At the r²SCAN+rVV10 level, the reaction Ga-O-H* + HfCl4 → Ga-O-HfCl3* + HCl (next cycle's ligand exchange; following O-H* + GaMe3 → O-GaMe2* + CH4 and then O-GaMe2* + H2O → O-GaMe(OH)* + CH4 and then O-GaMe(OH)* + H2O → O-Ga(OH)2* + CH4; the grafted Ga is bonded to one O and one OH of the surface) on OH-terminated α-cristobalite SiO2(101), 4.9 single SiOH/nm² (surface supercell of 1.63 nm²) shows a product-state bond length of the newly formed Hf–O bond of 1.89 Å.